compound	system	theory	remark	energy barrier relative to the adsorbed reactants [eV]	ETS relative to the separated reactants [eV]	reverse barrier from the adsorbed products [eV]
α-cristobalite SiO2(101) surface with 4.9 single silanol groups/nm²	reaction O-Si(SiCl3)Cl2* + H2O → O-SiCl2(OH)* + SiHCl3 (co-reactant's ligand exchange; following O-H* + Si2Cl6 → O-Si(SiCl3)Cl2* + HCl; the grafted Si is bonded to one O of the surface; SiCl3 = trichlorosilyl), in-plane supercell area of 1.63 nm²	HSE06-D3(BJ)//r2SCAN+rVV10 with a ωB97M-V cluster correction	r2SCAN+rVV10 missed its lab check on barriers; a higher saddle may lie on the way; other bonds change too	1.79	1.11	2.61